{"formula": "Rb2P2S6", "sg": "Immm", "xc": "AFQMC on cohesion (with the RPA's size correction)", "cohesive energy by AFQMC [eV per atom]": 3.492, "share of the cohesive energy that comes from correlation [%]": 48}
{"formula": "chalcopyrite ZnSnP2", "xc": "AFQMC on cohesion (with the RPA's size correction)", "cohesive energy by AFQMC [eV per atom]": 3.22, "share of the cohesive energy that comes from correlation [%]": 53}
{"formula": "CaMg2N2 (calcium magnesium nitride)", "sg": "P-3m1", "xc": "AFQMC on cohesion (with the RPA's size correction)", "cohesive energy by AFQMC [eV per atom]": 3.888, "share of the cohesive energy that comes from correlation [%]": 45}
{"formula": "alpha-LiAlO2", "sg": "R-3m", "xc": "AFQMC on cohesion (with the RPA's size correction)", "cohesive energy by AFQMC [eV per atom]": 5.70, "share of the cohesive energy that comes from correlation [%]": 30}
{"formula": "BaZrN2 (barium zirconium nitride)", "sg": "P4/nmm", "xc": "AFQMC on cohesion (with the RPA's size correction)", "cohesive energy by AFQMC [eV per atom]": 5.868, "share of the cohesive energy that comes from correlation [%]": 43}
{"formula": "SrAgTeF", "sg": "P4/nmm", "xc": "AFQMC on cohesion (with the RPA's size correction)", "cohesive energy by AFQMC [eV per atom]": 4.053, "share of the cohesive energy that comes from correlation [%]": 34}
{"formula": "LiAlSeS", "sg": "Pmm2", "xc": "AFQMC on cohesion (with the RPA's size correction)", "cohesive energy by AFQMC [eV per atom]": 4.08, "share of the cohesive energy that comes from correlation [%]": 31}
{"formula": "Cs2PbCl6", "sg": "Fm-3m", "xc": "AFQMC on cohesion (with the RPA's size correction)", "cohesive energy by AFQMC [eV per atom]": 3.07, "share of the cohesive energy that comes from correlation [%]": 37.5}